Calculated properties

BCl₃ adsorbed on the bare (111) facet of Ir (molecular adsorption, coverage 0.98 nm⁻²) was studied in r²SCAN+rVV10 (remark: at best metastable, as a reacted form is lower in r2SCAN+rVV10), where its shortest interfacial Cl-Ir bond, adsorbate Cl to substrate Ir equals 2.42 Å, its shortest interfacial B-Ir bond, adsorbate B to substrate Ir equals 2.12 Å and its largest-magnitude change in B-Cl bond length on adsorption (signed) equals 0.231 Å.